Simulation summary

We ran transition-state theory on RPBE//r2SCAN+rVV10 on the reaction O-SiHCl2* + H2O → O-SiHCl(OH)* + HCl (co-reactant's ligand exchange; following O-H* + SiHCl3 → O-SiHCl2* + HCl; the grafted Si is bonded to one O of the surface) on α-cristobalite SiO2(101) with 4.9 single silanols per nm² (1.63 nm² cell) (remark: r2SCAN+rVV10 missed its lab check on barriers) and found that its log10 of the surface reaction rate constant in s⁻¹, starting from the adsorbed state, at 300 °C is 7.6 and its log10 of the surface reaction rate constant in s⁻¹, starting from the adsorbed state, at 400 °C is 8.3.